DFT results

At the transition-state theory on HSE06-D3(BJ)//r2SCAN+rVV10 (no better than guessing on published processes) level, the initial uptake of tricarbonyl(trimethylenemethane)ruthenium after the inhibitor butylphosphonic acid (100 Pa; a full layer wherever it stays) on OH-terminated Cu2O(100) (5.6 bridging groups per nm², a model for native Cu oxide) relative to OH-terminated amorphous SiO2 (4.1 groups per nm²) (precursor pressure of 10 Pa) (remark: r2SCAN+rVV10 missed its lab check on sticking probabilities; first steps on ideal surfaces, not a film's selectivity; one patch of a glass that a learned potential made; the reference surface relaxed to a lower form; the slab has a lower form; this approach missed its lab check on selectivity; uptake on SiO2 may be too high; uptake on oxidised Cu may be too low) shows a log₁₀ of the uptake selectivity ratio, oxidized Cu over SiO2, at 150 °C of -67.6, a log₁₀ of the uptake selectivity ratio, oxidized Cu over SiO2, at 250 °C of -54.5 and a log₁₀ of the uptake selectivity ratio, oxidized Cu over SiO2, at 350 °C of -45.6.